Calculated properties

Li6Ni2CuN3 (R-3) | r²SCAN | mass per unit volume: 3.45 g/cm3 | decomposition energy ΔEd (compound minus competing phases): 11 meV/atom | atomization energy per atom: 3.47 eV atom⁻¹ | Fermi-level density of states: 0.03 per eV per atom